Within HSE06, a molecule of O₂ occupying an interstice of an amorphous InGaZnO₄ network quenched at 270 kelvin per picosecond (at a site beside a void where it rests at charge 0 as a triplet O2 molecule, with O bonded to In at 2.60 Å, and O bonded to Zn at 2.37 Å) (remark: a learned potential made the glass; not checked against measurements, and a related check on crystals missed; one site in one model) is found to have a transition level below conduction band (0/-2) of 0.81 eV, a transition level below conduction band (0/-1) of 1.05 eV and a transition level below conduction band (-1/-2) of 0.58 eV.